OFR2 gives calcium replacing potassium (Ca_K) (12-fold site) in Ruddlesden-Popper F7K3Zn2 (1 of 6 replaced) (remark: doubtful: it includes the strain energy of another functional's geometry) a substitution energy of 0.32 eV. HISS+SOC predicts that the (11-20) surface of CsTlTe (P3m1) (14.9 Å film) has an ionization energy of 3.31 eV. EAM (force field) predicts that the Ti-Co-Al compound TiCoAl (P6_3/mmc, #194) (remark: doubtful: it relaxed to a cell whose proportions differ from the given one's by over 8%) has a volume of 15.3 Å³ per atom. BLYP gives a (001)-oriented surface of W-Cr compound WCr (P4/nmm, #129) (thickness t = 18.0 Å) a density of states within about 0.2 eV of the Fermi level of 0.906 states/eV per atom. HSE06 hybrid DFT gives a (110)-oriented surface of Zr-Ru-Co compound Zr5RuCo4 (P4/mmm, #123) (thickness t = 9.0 Å) a density of states within about 0.2 eV of the Fermi level of 0.514 states/eV per atom, a spin polarisation near the Fermi level of 7.14 % and a largest spin moment on one atom of 1.763 μB. r²SCAN+D3(BJ) predicts that MoSSe3W (Pmc2_1, #26) has a hole mass (harmonic mean over directions) of 0.847 m_e. r2SCAN meta-GGA predicts that Ti3Se5 (titanium selenide) (P-1, #2) has a lattice constant a of 6.238 Å, a lattice constant b of 7.043 Å and a lattice constant c of 8.665 Å. DFT-LDA predicts that selenium replacing tellurium (Se_Te) (6-fold site) in K2Te3 (potassium telluride) (Pnma, #62) (1 of 24 replaced) has a computed widest gap near the Fermi level of 0.348 eV and a computed gap between filled and empty levels of 0.348 eV. HSEsol predicts that Na3LiB4C4 (P-6m2) has a bulk modulus of 150 GPa. HSE06 hybrid DFT predicts that a neutral O vacancy (4-fold site) in Bi2InO4F (C2/m) (24-atom cell) has a computed widest gap near the Fermi level of 2.054 eV and a computed gap between filled and empty levels of 2.054 eV. DFT-LDA predicts that Ta substituting for Hf in HfTi3Al2 (P-3m1) (1 in 6) has a density of states within about 0.4 eV of the Fermi level of 1.000 states/eV per atom. MS1 gives the V-Mo-Pt-Pd compound VMoPt12Pd2 (I4/mmm, #139) (remark: doubtful: it includes the strain energy of another functional's geometry) a formation energy of -0.28 eV per atom.